DFT results

Task: estimate the Stillinger-Weber (force field) result for Zn3CdSSe2Te [Pm].
Answer: bulk modulus B 72 GPa

Q: What does revTPSS give for the (112̄0) face of AgF₂H [#166] (slab thickness = 7.4 Å)?
A: The CBM depth below vacuum is 3.9 eV.

Q: What does GW (G0W0@r2SCAN) give for Sr₅CaO₆ [#12]?
A: The computed maximum bandgap in the neighbourhood of the Fermi energy is 4.811 eV and the computed highest occupied to lowest unoccupied eigenvalue gap is 4.811 eV.

Q: What does HSE06 give for FePd₂Cu [#139] (remark: doubtful: the cells may be in different spin or electronic states, so their differences needn't come from the stated change)?
A: The magnetization M is 1.0 μ_B/atom.